| Formula | Space group | Case | Theory | Result | measured |
|---|---|---|---|---|---|
| LiScSeTe | R3m | - | DFT-HSE06 | theoretical direct band gap 2.200 eV | - |
| InAlB2P4 | Pmm2 | - | GW (G0W0@r2SCAN) | theoretical direct band gap 1.284 eV | - |
| LaBaH5 | C2/c, No. 15 | - | GW (G0W0@HSE06) | theoretical direct band gap 4.092 eV | - |
| ottemannite (Sn2S3) | Pnma | - | DFT-PBEsol | theoretical direct band gap 0.499 eV | - |
| HfBa6O8 | Fm-3m, No. 225 | pressurized to 1 GPa | DFT-PBEsol | theoretical direct band gap 2.588 eV | - |
| Mg2Pb2SnS5 | R3m | +1.2% uniaxial strain along [0001] | HISS | theoretical direct band gap 1.523 eV; strain energy per atom 0.877 meV/atom; tension-positive uniaxial stress 1.053 GPa | - |
| SnSrSc2O6 | R3, No. 146 | cell parameters taken from Sc2CaSnO6 | DD-r2SCANH | theoretical direct band gap 6.328 eV | - |
| Br2ICl | C2/m, No. 12 | +3% biaxial strain parallel to (001), zero out-of-plane strain | HSE06+D3 | theoretical direct band gap 2.305 eV; strain energy per atom 2.896 meV/atom; mean in-plane normal stress in the tension-positive convention 0.439 GPa | - |
| nitrous oxide | Pnma, No. 62 | pressurized to 2 GPa | r2SCAN+D3(BJ) | theoretical direct band gap 6.333 eV | - |
| AlBN2 | Pmc21, No. 26 | +1% biaxial strain parallel to (001), zero out-of-plane strain | DFT-r2SCAN | theoretical direct band gap 5.094 eV | - |
| KSbTe2 | P4mm | - | DFT-HSE06 | theoretical direct band gap 0.494 eV | - |
| mercury selenide | Pnma, No. 62 | (100) plane strained biaxially by -1.5% | r2SCAN+rVV10 | theoretical direct band gap 0.330 eV | unstrained HgSe (F-43m): band gap 0.0 eV (zero-gap material) |